First-principles data

methylated silica glass (SiCOH) with three Si atoms per methyl group (simulation cell Si30C10O55H30), one N2 molecule, at the limiting aperture of a single model cell, centered 1.34 Å from the closest atom of the undeformed glass, with a nearest contact of 2.47 Å from diffusant N to network H by r²SCAN+rVV10 (remark: the glass is a bond-switching model) -> length of the hop over the barrier 5.3 Å, largest net move of an atom of the glass in the hop over the barrier 1.1 Å, barrier of that single hop from its shallower side (at coarser settings) 0.06 eV, barrier of that single hop from its deeper side (at coarser settings) 0.68 eV
H-terminated Si(110) (apart from the reaction site), band of the wag of BH2 bonded to Si (one mode per cell) at the reacting site after the step BH3(g) → BH2* + H* (at two bonded surface atoms (bare Si and bare Si)), 1.3 nm² per periodic cell by rev-vdW-DF2 (remark: not checked against measurements; the product may have lower forms) -> infrared intensity (per cell, field normal to the surface) 1.6 km/mol
interstitial hydrogen near the interface between amorphous SiO2 and the underlying amorphous InGaZnO4, amorphous SiO2 layer, 0.6 Å away from interface 2, bonded to 1 oxygen when the charge is +1 and to 1 silicon when it is -1 by HSE06 (remark: one site in one model; one charge is only metastable; its depth differs with its charge; this method missed its lab check; includes rebonding) -> mass-weighted displacement ΔQ between the charge states (+1/-1) 19.1 amu^½ Å
alpha-quartz silicon dioxide (P3_221), Os_{Si}, net spin moment: 0 μB for charge 0, 1 μB for charge -1, metastable defect configuration for charge -1 by HSE06 (remark: the spin is unsure; a lower electronic state was found; such values missed their lab check) -> emission width at 0 K (hole capture at charge -1) 0.60 eV
polar orthorhombic (Pca21) Hf0.5Zr0.5O2 with Te on 3.12% of the cation sites, σ = 0, one Zr16Hf15TeO64 SQS supercell, coherent polarization reversal with polar/spacer layer exchange by LDA (remark: not checked against measurements; the band's highest image may be no saddle; another path to the same state is lower) -> switching barrier 144.8 meV per formula unit
Si vacancy with added 2 H near the interface of SiO2 on the polar faces of 4H-SiC, d = 3.2 Å into 4H-SiC, interface 1: SiO2/Si-face 4H-SiC(0001) by HSE06 (remark: one site in one model; this method missed its lab check) -> isotropic C-13 hyperfine coupling of the atom with the most spin (charge state -1) 94.7 MHz
clean RuAl(110) surface, surface Ru atom (bonded to 6 Al and 4 Ru, and to 2 Cl of the adsorbate; 0.2 Å above the adsorbate-free surface's top heavy atom) beside reacted MoCl5 (split into Cl4Mo (on Al and Ru) and Cl (on Al and Ru)), adsorption density 1.00 nm⁻² by RPBE ΔSCF on r²SCAN+rVV10 geometries (remark: its lab check passed, but had no case like this; its calibration, in a metal, may not carry over; other products may be lower) -> core-level Ru 3d5/2 binding energy (from the Fermi level, calibrated to one measured line) 278.81 eV
adlayer of dmap on Ni/Si-terminated NiSi(111), 1.16 nm² cell, dmap: 1-dimethylamino-2-propoxide by rev-vdW-DF2 (remark: may be far too high, as forms that rebuild the surface were set aside) -> work function (5.2 per nm²) 2.32 eV, mean Bader charge per adsorbate (5.2 per nm²) -0.79 e
the gas-phase ligand exchange SiH2Cl2 + Al(N(CH3)2)3 → SiHCl2N(CH3)2 + AlH(N(CH3)2)2 by transition-state theory with Eckart tunneling on PW6B95-D3(BJ)//ωB97X-D3(BJ) (remark: not checked against measurements; a lower saddle may exist; overstated, as the saddle lies below the reactants) -> log10 of the rate constant in cm³ molecule⁻¹ s⁻¹ (100 °C, high-pressure limit) -14.9, log10 of the rate constant in cm³ molecule⁻¹ s⁻¹ (200 °C, high-pressure limit) -15.1, log10 of the rate constant in cm³ molecule⁻¹ s⁻¹ (300 °C, high-pressure limit) -15.3, log10 of the rate constant in cm³ molecule⁻¹ s⁻¹ (400 °C, high-pressure limit) -15.3
gaseous Mo(OEt)5 by ωB97M-V//PBE0-D3(BJ) -> ground-state spin multiplicity 2
Ga–Nb pair (neutral atoms, isolated), lowest state found, referenced to the free atoms by scalar-relativistic LDA (remark: not checked against measurements) -> interaction energy (2.2 Å apart) -2.175 eV, interaction energy (2.4 Å apart) -2.716 eV
a-HfO2 slab with 6.7 surface OH per nm², reaction HfCpCl3 → Hf(C5H5)Cl2* + Cl* (HfCpCl3 = trichloro(cyclopentadienyl)hafnium), in-plane cell area 1.19 nm² by optB88-vdW//r²SCAN+rVV10 (remark: r2SCAN+rVV10 missed its lab check on barriers; one patch of a glass that a learned potential made) -> activation barrier (from the adsorbed state) 0.69 eV, transition-state energy (relative to the separated reactants) -1.51 eV
vacant O site in amorphous In–Ga–Zn oxide (In:Ga:Zn = 2:1:3), EF = E_CBM, μ = ½E(O2) by r2SCAN (remark: a learned potential made the glass; not checked against measurements; some of its traps are shallow in r2SCAN, and may ionise in a larger cell) -> standard deviation over sites of the formation energy (charge 0) 0.37 eV
cuprite dicopper oxide, Zn_{Cu} by HSE06 -> distance from the Zn atom to its nearest neighbour, O (charge +1) 1.85 Å, displacement of the Zn atom from the lattice site (charge +1) 0.20 Å, distance from the Zn atom to its nearest neighbour, O (charge 0) 1.95 Å, displacement of the Zn atom from the lattice site (charge 0) 0.62 Å, distance from the Zn atom to its nearest neighbour, O (charge -1) 2.02 Å, displacement of the Zn atom from the lattice site (charge -1) 0.62 Å
orthorhombic Pca2_1 ZrO2 with La and Si on 12.5% and 6.25% of the cation sites and compensating V_O on 3.12% of the O sites, cell and ions relaxed to zero stress, single Zr26La4Si2O62 SQS cell, single-domain state, 1 along the long axis, 3 along P measured from the fluorite phase by PBEsol (remark: not checked against measurements; the polar phase is strongly distorted; functionals disagree widely) -> piezoelectric constant d33 -7.5 pm/V, piezoelectric constant d33,f of a clamped film (along c) -8.71 pm/V
α-germanium monoselenide, As_{Se} by r²SCAN+rVV10 with HSE06 band edges (remark: may be too deep; only probably shallow; this method missed its lab check) -> transition level above valence band (0/-1) 0.04 eV, transition level below conduction band (0/-1) 1.31 eV
pristine Rh(111) surface, reaction Cl* + H* → HCl (ligand's removal by adsorbed hydrogen; following HCl → Cl* + H*), in-plane supercell area 0.99 nm² by RPBE//r²SCAN+rVV10 (remark: not checked against measurements; its electronic state is in doubt; r2SCAN+rVV10's magnetism here may be an artefact) -> activation barrier 1.27 eV, reverse barrier (from an intermediate) 0.01 eV, overall barrier (largest rise from any state to a later one, desorption included) 1.27 eV
(0001)/(111)-oriented Ru(hcp)/Rh(fcc) interface, listed from the bottom up, strained by up to 0.3%, each crystal's close-packed rows turned from the last one's by 22° by r2SCAN (remark: an idealized interface) -> net Bader charge per area of the lower Ru 1.4 e/nm², net Bader charge per area of the upper Rh -1.4 e/nm²
surface site with coordination number 5 on α-AlF3(01-12), ligand transfer F* + Sn(acac)2 → acac* + SnF(acac), which hands acac to a top Al atom (originally bonded to 5 F), 1.92 nm² slab cell by r²SCAN+rVV10 (remark: this method missed its lab check on barriers; a higher saddle may lie on the way; a lower path may exist; the saddle covers only a later part of the step; the saddle may be that of another motion) -> activation barrier (from the start of the path) 0.29 eV, transition-state energy (relative to the separated reactants) -1.93 eV, overall barrier (largest rise from any state to a later one, desorption included) 1.13 eV
β-trisilicon tetranitride, Ti_{i}, μi = μi(pure element) for every species by HSE06 (remark: a lower state may be missing; a hybrid suits this metal reservoir poorly; not checked against measurements) -> formation energy with Fermi level at valence band top (charge -4) 26.80 eV
zincblende carborundum, Cu_{i}, charge state +1, free-carrier scattering neglected by PBEsol (partly with r²SCAN force constants) + T-matrix and Boltzmann transport (remark: the same calculation in r2SCAN missed its lab check on dopants that give free carriers; the defect's scattering is probably a little low; may not be converged in the phonon mesh) -> threshold defect concentration (lowering the lattice thermal conductivity at 300 K by 10%) 2.2e+18 cm⁻³, threshold defect concentration (lowering the lattice thermal conductivity at 300 K by 50%) 6e+19 cm⁻³
the reaction CCHC(C)CHCCHC* → CCHC(C)CHC* + CHC* on Ru(10-11) by non-spin-polarized r²SCAN+rVV10//rev-vdW-DF2 (remark: the same calculation in rev-vdW-DF2 missed its lab check; these minima needn't be the lowest) -> forward barrier from the local minimum just before the transition state 0.440 eV, reverse barrier from the local minimum just after the transition state 0.308 eV
wurtzite Al0.75Sc0.25N co-doped with Mg (8.33% of cation sites) and Zr (8.33% of cation sites), cell and ions relaxed to zero stress, single Al28Sc12Zr4Mg4N48 SQS cell by PBEsol (remark: the same calculation in r2SCAN+rVV10 missed its lab check) -> electromechanical coupling kt² 29.3 %
cyclo[CH2CH2CH2CH2CH]* → cyclo[CH2CH2CH2CHCH]* + H* on Ni-terminated δ-Ni2Si(100) (axes b < a < c) by harmonic transition-state theory on r²SCAN+rVV10//rev-vdW-DF2 (remark: the same calculation in rev-vdW-DF2 missed its lab check on barriers) -> log10 of the forward rate constant in s⁻¹ (200 °C) 13.0, log10 of the forward rate constant in s⁻¹ (300 °C) 13.1, log10 of the forward rate constant in s⁻¹ (400 °C) 13.1, log10 of the backward rate constant in s⁻¹ (300 °C, per site at unit coverages) 9.4